Simulation summary

sodium monophosphide (NaP) [P2_12_12_1, #19], (001) facet, t_film = 10.0 Å; DFT-HSE06; E_vac − E_CBM 1.2 eV
AuCaBa2 [R3m, #160], neutral Ba self-interstitial, 28-atom supercell, elemental reference states; MACE-MPA-0 (machine-learned potential) (remark: doubtful: the cell, or its vacuum, may be too small for this result); defect formation enthalpy ΔHf 0.2 eV
NpPd2Ge2 [I4/mmm], (100) surface, 4.1 Å film; HISS (remark: doubtful: it includes the strain energy of another functional's geometry); surface energy per unit area 1.3 J/m2
Ga3FeLa3Ge2 [P-62m, #189], (10-10) facet, t_film = 18.5 Å; DFT-r2SCAN; mean nearest-neighbor separation 2.640 Å; z_max − z_min of the slab's atomic positions 17.21 Å; min. internuclear distance 2.280 Å
HfSeHBr [R3m, #160]; DFT (LDA); mh* (harmonic average over directions) 0.699 m_0
TaRbSBr4 [C2, #5], neutral Br-on-S antisite defect, simulation box of 28 atoms; r²SCAN+D3(BJ); calculated max. energy gap near EF 1.552 eV; calculated energy separation between the highest filled and lowest empty states 0.435 eV
potassium tantalate (KTaO3) [R-3, #148], (10-11) facet, t_film = 13.6 Å; vdW-DF-C09; E_vac − E_CBM 1.2 eV
ScInGaAlO6 [R3]; DFT (LDA) (remark: doubtful: it includes the strain energy of another functional's geometry); enthalpy of formation -2.8 eV atom⁻¹
A15 niobium-germanium, Sc dopant on a Nb site, 8.33% Sc substitution; DFT-HSE06; electronic DOS in a window of about ±0.4 eV centered on the Fermi energy 0.789 states/eV per atom
Ti3CN2 [Cmcm, #63], (001) facet, t_film = 8.5 Å; DFT-HSE06 (remark: doubtful: it includes the strain energy of another functional's geometry); surface energy per unit area 1.5 J/m2
Zn3Au2Rh [P4/mmm, #123]; DFT-HSE06; cell volume per atom 15 Å³/atom
Sb6SeTe8 [C2/m, #12]; r²SCAN+D3(BJ) (remark: doubtful: the gap is so narrow that the bands may be inverted); mh* (harmonic average over directions) 0.087 m_0